Computed values

DFT-PBE gives a (001)-oriented surface of cubic Ru (ruthenium) (Fm-3m) (15.2 Å slab) an electronic density of states near the Fermi level (within about 0.2 eV) of 1.375 states/eV per atom.